When a bilayer with MoSeTe on top of BiI₃ is calculated with r2SCAN+rVV10 with HSE06 band edges, the conduction band lineup (MoSeTe measured from BiI₃) is 1.229 eV. We ran r2SCAN+rVV10 with HSE06 band edges on a bilayer with Sb₂Te₂Se on top of BiI₃ and found that its conduction band lineup (Sb₂Te₂Se measured from BiI₃) is 0.193 eV. We ran r2SCAN+rVV10 with HSE06 band edges on a bilayer with WSSe on top of Mo₀.₂₅W₀.₇₅S₂ and found that its conduction band lineup (WSSe measured from Mo₀.₂₅W₀.₇₅S₂) is 0.558 eV. We ran r2SCAN+rVV10 with HSE06 band edges on a bilayer with SnS₂ on top of BiI₃ and found that its conduction band lineup (SnS₂ measured from BiI₃) is -0.274 eV. We ran r2SCAN+rVV10 with HSE06 band edges on BiOI on GeI2 and found that its conduction band lineup (BiOI measured from GeI₂) is -1.305 eV. We ran r2SCAN+rVV10 with HSE06 band edges on a bilayer with Sb₂Te₃ on top of phosphorene and found that its conduction band lineup (Sb₂Te₃ measured from phosphorene) is -0.676 eV. When a bilayer with MoS₂ on top of WSi₂N₄ is calculated with r2SCAN+rVV10 with HSE06 band edges, the conduction band lineup (MoS₂ measured from WSi₂N₄) is -1.183 eV. We ran r2SCAN+rVV10 with HSE06 band edges on a bilayer with Mo₀.₅W₀.₅S₂ on top of GeI₂ and found that its conduction band lineup (Mo₀.₅W₀.₅S₂ measured from GeI₂) is -0.411 eV. We ran r2SCAN+rVV10 with HSE06 band edges on a bilayer with HfSSe on top of PdSe₂ and found that its conduction band lineup (HfSSe measured from PdSe₂) is -1.039 eV. When a bilayer with PtSeTe on top of SnS₂ is calculated with r2SCAN+rVV10 with HSE06 band edges (remark: unreliable, as it has next to no gap), the conduction band lineup (PtSeTe measured from SnS₂) is 0.949 eV. When a bilayer with ZnPS₃ on top of GaS is calculated with r2SCAN+rVV10 with HSE06 band edges, the conduction band lineup (ZnPS₃ measured from GaS) is 0.213 eV. When a bilayer with PdSe₂ on top of TiNBr is calculated with r2SCAN+rVV10 with HSE06 band edges (remark: unreliable, as it has next to no gap), the conduction band lineup (PdSe₂ measured from TiNBr) is 1.518 eV. We ran r2SCAN+rVV10 with HSE06 band edges on WTe2 on WSi2N4 and found that its conduction band lineup (WTe₂ measured from WSi₂N₄) is -0.567 eV. When WS2 on Sb2Te2Se is calculated with r2SCAN+rVV10 with HSE06 band edges, the conduction band lineup (WS₂ measured from Sb₂Te₂Se) is 0.645 eV. We ran r2SCAN+rVV10 with HSE06 band edges on phosphorene on GaSe and found that its conduction band lineup (phosphorene measured from GaSe) is -0.432 eV. When PtTeS on TiNBr is calculated with r2SCAN+rVV10 with HSE06 band edges, the conduction band lineup (PtTeS measured from TiNBr) is 0.079 eV. When a bilayer with MoSeTe on top of In2Se3-oct is calculated with r2SCAN+rVV10 with HSE06 band edges (remark: unreliable, as it has next to no gap), the conduction band lineup (MoSeTe measured from In₂Se₃-oct) is 1.473 eV. When a bilayer with HfNCl on top of MoS₂ is calculated with r2SCAN+rVV10 with HSE06 band edges, the conduction band lineup (HfNCl measured from MoS₂) is 0.074 eV. When a bilayer with SnS on top of ZrNI is calculated with r2SCAN+rVV10 with HSE06 band edges, the conduction band lineup (SnS measured from ZrNI) is 1.299 eV. We ran r2SCAN+rVV10 with HSE06 band edges on a bilayer with In2Se3-tet on top of In2Se3-oct (remark: unreliable, as it has next to no gap) and found that its conduction band lineup (In₂Se₃-tet measured from In₂Se₃-oct) is 1.236 eV. When a bilayer with Mo₀.₂₅W₀.₇₅S₂ on top of PtSSe is calculated with r2SCAN+rVV10 with HSE06 band edges, the conduction band lineup (Mo₀.₂₅W₀.₇₅S₂ measured from PtSSe) is 0.017 eV. When a bilayer with BiOBr on top of SnSe₂ is calculated with r2SCAN+rVV10 with HSE06 band edges, the conduction band lineup (BiOBr measured from SnSe₂) is 0.202 eV. When a bilayer with PtSSe on top of WSeTe is calculated with r2SCAN+rVV10 with HSE06 band edges, the conduction band lineup (PtSSe measured from WSeTe) is -0.621 eV. We ran r2SCAN+rVV10 with HSE06 band edges on GeH on SnS and found that its conduction band lineup (GeH measured from SnS) is -0.226 eV. When a bilayer with Mo₀.₇₅W₀.₂₅Se₂ on top of WSTe is calculated with r2SCAN+rVV10 with HSE06 band edges, the conduction band lineup (Mo₀.₇₅W₀.₂₅Se₂ measured from WSTe) is -0.697 eV. We ran r2SCAN+rVV10 with HSE06 band edges on a bilayer with Mo₀.₇₅W₀.₂₅S₂ on top of SiH and found that its conduction band lineup (Mo₀.₇₅W₀.₂₅S₂ measured from SiH) is -1.456 eV. When MgAl2S4 on HfNI is calculated with r2SCAN+rVV10 with HSE06 band edges, the conduction band lineup (MgAl₂S₄ measured from HfNI) is 0.912 eV. When a bilayer with MoTeS on top of WSeTe is calculated with r2SCAN+rVV10 with HSE06 band edges (remark: unreliable, as it has next to no gap), the conduction band lineup (MoTeS measured from WSeTe) is -1.294 eV. When a bilayer with GaSe on top of MgPSe₃ is calculated with r2SCAN+rVV10 with HSE06 band edges, the conduction band lineup (GaSe measured from MgPSe₃) is 0.202 eV. When arsenene on MoS2 is calculated with r2SCAN+rVV10 with HSE06 band edges, the conduction band lineup (arsenene measured from MoS₂) is 0.565 eV. When a bilayer with Mo₀.₂₅W₀.₇₅S₂ on top of MoSi₂N₄ is calculated with r2SCAN+rVV10 with HSE06 band edges, the conduction band lineup (Mo₀.₂₅W₀.₇₅S₂ measured from MoSi₂N₄) is -0.337 eV. When a bilayer with arsenene on top of SnSe is calculated with r2SCAN+rVV10 with HSE06 band edges, the conduction band lineup (arsenene measured from SnSe) is -0.323 eV.